DFT results

Within PBEsol with spin–orbit coupling, hafnium tantalum nitride (HfTaN) (space group P4/nmm, tetragonal) is found to have a phonon energy ħω below which 50% of the resistivity ρ(77 K) arises of 14 meV.
Holes in LiY(CN2)2 (space group Pbcn, orthorhombic) was studied in HSE06 with spin–orbit coupling, where its thermopower S with 1e+18 carriers/cm³ at 900 K equals 786 μV/K, its thermopower S with 1e+19 carriers/cm³ at 900 K equals 588 μV/K, its thermopower S with 1e+20 carriers/cm³ at 900 K equals 391 μV/K and its thermopower S with 1e+21 carriers/cm³ at 900 K equals 203 μV/K.